## WCl5 adsorbed on bare Al(111), coverage 0.91 per nm², intact
r2SCAN+rVV10 results
min. d(W–Al), adsorbate W to surface Al: 2.60 Å
min. d(Cl–Al), adsorbate Cl to surface Al: 2.28 Å
largest change in W–Cl bond distance upon adsorption: 0.285 Å